Simulation summary

formula & symmetry & system & functional & result \\
\hline
GeAsSe & Pnna & I on Se's site & r2SCAN+rVV10 & Bader charge of the I atom (defect charge +1) -0.18 e; Bader charge of the I atom (defect charge -1) -0.29 e \\
3R-InSe & - & iodine substitutional on selenium, site 3a, first coordination shell 3 × In, average site–In distance 2.65 Å & r2SCAN+rVV10 & Bader charge of the I atom (defect charge +1) -0.41 e \\